| compound | space group | system | method | remark | energy of the lowest plasmon for the best-conducting or the mean polarisation [eV] |
|---|---|---|---|---|---|
| ScOs2Ga | Fm-3m | - | r²SCAN, for the best-conducting or the mean polarisation | - | 2.07 |
| tetragonal BaIr<sub>2</sub>B<sub>2</sub> | I4/mmm, No. 139 | - | r²SCAN, for the best-conducting or the mean polarisation | above a zero of ε1 at 1.08 eV that is too damped to count | 12.37 |
| Ba3La2Ge2S4 | R-3m | - | r²SCAN+rVV10, for the best-conducting or the mean polarisation | above a zero of ε1 at 1.40 eV that is too damped to count | 11.77 |
| TaSe3 | P21/m | wavelength: 633, thickness: 10 | r²SCAN, for the best-conducting or the mean polarisation | above a zero of ε1 at 0.68 eV that is too damped to count | 21.28 |